- Ba2AuCuAs2 in P-6m2, (11-20) surface, 8.8 Å film: vdW-DF-C09 E<sub>vac</sub> − E<sub>CBM</sub> 2.41 eV
- La2GaAl4Si in Amm2: PET-MAD-S 1.6 (machine-learned potential) v<sub>t</sub> (polycrystal) 2.866 km s⁻¹, Debye temperature derived from elastic moduli 339.2 K